DFT results

Task: estimate the r2SCAN+D3(BJ) result for monoclinic ScAlBi₂O₆ (space group No. 8).
Answer: effective mass of electrons 0.85 mₑ

Task: estimate the DFT (PBEsol) result for tetragonal ordered Ba₀.₈Ca₀.₂O (space group No. 87) (remark: doubtful).
Answer: effective mass of electrons 0.54 mₑ

Task: estimate the r2SCAN meta-GGA result for Au2SiS3 (space group Cc).
Answer: effective mass of electrons 0.44 mₑ

Task: estimate the HSE06 hybrid DFT result for hexagonal ordered LiSrP₀.₅As₀.₅ (space group No. 187).
Answer: effective mass of electrons 0.42 mₑ

Task: estimate the mBJ result for cubic LiCaCoH₆ (space group No. 216).
Answer: effective mass of electrons 0.89 mₑ

Q: What does HISS give for orthorhombic GaAl₃N₃P (space group No. 38)?
A: The effective mass of electrons is 0.29 mₑ.

Q: What does EV93 give for tetragonal BeCd₂S₂Se (space group No. 119)?
A: The effective mass of electrons is 0.22 mₑ.

Q: What does DFT (PBEsol) give for tetragonal Sr₃CaS₃O (space group No. 123)?
A: The effective mass of electrons is 0.42 mₑ.

Q: What does HSE06 hybrid DFT give for orthorhombic ordered Cd₀.₂₅Hg₀.₇₅S₀.₂₅Se₀.₂₅Te₀.₅ (space group No. 38) (remark: doubtful: the gap is so narrow that the bands may be inverted)?
A: The effective mass of electrons is 0.02 mₑ.

Task: estimate the DFT-LDA result for KLiS (space group P4/nmm) (on the lattice of RbLiS).
Answer: effective mass of electrons 0.33 mₑ

Q: What does MGGAC give for cubic Ag₃NbS₄ (space group No. 217)?
A: The effective mass of electrons is 1.72 mₑ.

Task: estimate the TM result for tetragonal Pb₄ZnTeSe₄ (space group No. 87).
Answer: effective mass of electrons 0.23 mₑ

Task: estimate the r2SCAN meta-GGA result for cubic Sr₂FeH₆ (space group No. 225).
Answer: effective mass of electrons 1.18 mₑ

Q: What does r2SCAN meta-GGA give for Cd2Si2AsP3 (space group C2)?
A: The effective mass of electrons is 0.34 mₑ.

Task: estimate the r2SCAN meta-GGA result for Li2MgHfSe4 (space group P2/m) (remark: doubtful).
Answer: effective mass of electrons 0.44 mₑ

Task: estimate the HSE06 hybrid DFT result for rhombohedral Mg₂Pb₃S₅ (space group No. 166).
Answer: effective mass of electrons 0.35 mₑ

Q: What does DFT (PBEsol) give for orthorhombic Ca₃ZnO₄ (space group No. 65)?
A: The effective mass of electrons is 0.34 mₑ.

Q: What does GFN1-xTB (tight binding) give for trigonal W₃S₅Se (space group No. 156) (remark: doubtful: it relaxed to a cell whose proportions differ from the given one's by over 8%)?
A: The effective mass of electrons is 0.60 mₑ.

Task: estimate the MVS result for Ba3Ag2Cd2As4 (space group P-3m1) (remark: doubtful).
Answer: effective mass of electrons 0.23 mₑ

Task: estimate the DFT (PBEsol) result for monoclinic K₂Tl₃InBr₆ (space group No. 5) (remark: doubtful).
Answer: effective mass of electrons 0.53 mₑ

Q: What does DFT (PBEsol) give for rhombohedral Ga₃AlBP₅ (space group No. 160)?
A: The effective mass of electrons is 0.23 mₑ.

Q: What does r2SCAN meta-GGA give for monoclinic MgTiO₃ (magnesium titanium trioxide) (space group No. 12) (remark: doubtful)?
A: The effective mass of electrons is 1.58 mₑ.

Task: estimate the AK13 result for Fr2TlGaCl6 (space group Fm-3m).
Answer: effective mass of electrons 0.50 mₑ

Q: What does DFT (PBEsol) give for KLi2Sb (space group Fm-3m)?
A: The effective mass of electrons is 0.47 mₑ.

Q: What does DFT (PBEsol) give for Sr2AgAuAsPO8 (space group Amm2)?
A: The effective mass of electrons is 0.41 mₑ.

Task: estimate the HSE06 hybrid DFT result for ZrSi3C4 (space group R3m).
Answer: effective mass of electrons 0.61 mₑ

Task: estimate the r2SCAN meta-GGA result for rhombohedral ordered Cd₀.₅Zn₀.₅In₂O₄ (space group No. 160).
Answer: effective mass of electrons 0.19 mₑ

Q: What does mTASK give for rhombohedral ordered AlP₀.₂₅As₀.₅Sb₀.₂₅ (space group No. 160)?
A: The effective mass of electrons is 0.32 mₑ.

Q: What does DFT-LDA give for trigonal ZrSn₂S₅Se (space group No. 156)?
A: The effective mass of electrons is 0.57 mₑ.

Q: What does r2SCAN meta-GGA give for tetragonal CaTl₂SnSe₄ (space group No. 121)?
A: The effective mass of electrons is 0.59 mₑ.

Task: estimate the r2SCAN+D3(BJ)-ATM result for monoclinic K₂Li₂SnSe₄ (space group No. 12).
Answer: effective mass of electrons 0.23 mₑ

Q: What does r2SCAN meta-GGA give for triclinic ZnInGaSe₃Te (space group No. 1)?
A: The effective mass of electrons is 0.16 mₑ.